Formula & Symmetry & System & Method & Electron affinity (EA) [eV] & observed \\
\hline
BaAg4Te3 & P4/mmm & (001) surface, ending in half a plane of Ba over Te, from the bulk band edges & HSE06 hybrid DFT & 1.26 & - \\
cubic ZnMo$_2$O$_4$ (110) & Fd-3m & terminated by a half layer of MoO$_2$ over ZnMoO$_2$, MoO$_2$ and ZnMoO$_2$, from the bulk band edges & HSE06 hybrid DFT & 2.08 & - \\
CoPtF6 & R-3 & (01-12) surface, ending in F over 2 F, from the bulk band edges & r2SCAN+U & 6.11 & - \\
monoclinic C$_{10}$H$_8$O$_6$Zn (111) & C2/c & terminated by H (out of HC$_2$) over H (out of H$_2$C$_2$), HC (out of ZnHCO$_3$), H, H, HO, C, ZnO$_3$ (out of ZnHCO$_3$), HC$_2$ (out of H$_2$C$_2$), 2 C (out of HC$_2$) and HO$_2$, from the bulk band edges & HSE06 hybrid DFT & 2.43 & - \\
distorted infinite-layer CaFeO$_2$ (110) & - & terminated by a half layer of Fe over O, from the bulk band edges & r2SCAN+U & 3.11 & - \\
monoclinic SnN$_2$Se$_2$ (001) & C2/m & terminated by N over N, from the bulk band edges & HSE06 hybrid DFT & 5.04 & - \\
Sn7GeO16 & Immm & (110) surface, ending in 4 O over Sn3Ge, from the bulk band edges & r2SCAN meta-GGA & 6.54 & - \\
monoclinic TlFe$_2$S$_3$ (10-1) & P2$_1$/m & terminated by Tl over S, from the bulk band edges & r2SCAN meta-GGA & 4.23 & - \\
lithiowodginite (LiTa$_3$O$_8$) & - & (22-1) slab, terminated by O over O, 2 O, O, O and LiTa$_3$, from the bulk band edges & r2SCAN meta-GGA & 4.10 & - \\
orthorhombic UGd$_{2}$S$_{5}$ & Pnma & (001)-oriented surface, S-terminated, with S and 2 S beneath, from the bulk band edges & r2SCAN meta-GGA & 4.90 & - \\
triclinic PtB$_2$S$_4$O$_{16}$ (100) & P-1 & terminated by O over SO$_2$, from the bulk band edges & r2SCAN+rVV10 & 4.73 & - \\
tetragonal CuInSiS$_4$ (110) & I-4 & terminated by S over CuIn, from the bulk band edges & HSE06 hybrid DFT & 4.40 & - \\
monoclinic C$_{14}$H$_{14}$Cl$_2$N$_4$Zn (10-1) & P2$_1$ & terminated by H over H, from the bulk band edges & HSE06 hybrid DFT & 1.47 & - \\
B-type Y$_2$O$_3$ (20-1) & - & terminated by O over O and 2 Y, from the bulk band edges & r2SCAN meta-GGA & 1.94 & Y2O3 (Ia-3): electron affinity 1.84 eV \\
orthorhombic Ba$_2$InGaO$_5$ (110) & Imma & terminated by a half layer of InO over Ba, from the bulk band edges & r2SCAN meta-GGA & 2.11 & - \\
orthorhombic YVO$_2$(SeO$_3$)$_2$ (110) & Aem2 & terminated by O over O and O, from the bulk band edges & HSE06 hybrid DFT & 5.26 & - \\
Cu2Al2TeSe3 & C2 & (110) surface, ending in Cu over Se, from the bulk band edges & HSE06 hybrid DFT & 3.56 & - \\
hexagonal Ba$_3$Nb$_6$Si$_4$O$_{26}$ (0001) & P-62m & terminated by Ba$_3$O$_3$ over 6 O, from the bulk band edges & r2SCAN meta-GGA & 0.72 & - \\
monoclinic HgCd$_2$S$_3$ (010) & Cc & terminated by HgCdS$_2$ over Cd$_2$S$_2$, from the bulk band edges & r2SCAN+rVV10 & 5.33 & - \\
hexacelsian (BaAl$_2$Si$_2$O$_8$) & P-3 & (10-10) slab, terminated by a half layer of BaO$_2$ over AlSiO, from the bulk band edges & HSE06 hybrid DFT & 2.13 & - \\
monoclinic CsOH·3H$_2$O (001) & P2$_1$/c & terminated by CsH over O, from the bulk band edges & r2SCAN+rVV10 & 0.05 & - \\
trigonal SrAs$_2$O$_6$ (10-11) & P-31m & terminated by 2 O over As, from the bulk band edges & r2SCAN meta-GGA & 3.56 & - \\
cubic Cs$_2$NaInF$_6$ (111) & Fm-3m & terminated by a half layer of Na over CsF$_3$, from the bulk band edges & HSE06 hybrid DFT & 0.26 & - \\
monoclinic Tl$_2$Hg$_3$S$_4$ (20-1) & C2/c & terminated by S over Hg and Tl, from the bulk band edges & HSE06 hybrid DFT & 3.64 & - \\
hexagonal BaTiO3 & P63/mmc & (10-10) surface, ending in 2 O over Ba2Ti2O2, from the bulk band edges & r2SCAN meta-GGA & 2.61 & BaTiO3 (P4mm): electron affinity 3.82 eV \\
tetragonal ordered CdTe$_{0.5}$Se$_{0.25}$S$_{0.25}$ (001) & I-42m & terminated by a half layer of Cd over 2 Te, from the bulk band edges & r2SCAN+rVV10 & 4.42 & - \\
NiSi64 & P-43m & (100) surface, ending in NiSi8 over 8 Si, from the bulk band edges & HSE06 hybrid DFT & 4.20 & - \\
rhombohedral MgHfO$_3$ (11-20) & R3c & terminated by O over 2 O, from the bulk band edges & r2SCAN meta-GGA & 1.74 & - \\
AgMnSnS4 & Imma & (001) surface, ending in Ag over 2 S, from the bulk band edges & r2SCAN meta-GGA & 5.25 & - \\
ThGeO4 & I41/a & (101) surface, ending in O over Ge, from the bulk band edges & HSE06 hybrid DFT & 2.44 & - \\
monoclinic NiAu$_2$F$_8$ (010) & P2$_1$/c & terminated by F over AuF$_2$ (out of AuF$_3$), F (out of AuF$_3$) and Ni, from the bulk band edges & HSE06 hybrid DFT & 6.41 & - \\
monoclinic SrInF$_5$ (110) & C2/c & terminated by F over F and Sr, from the bulk band edges & HSE06 hybrid DFT & 2.78 & - \\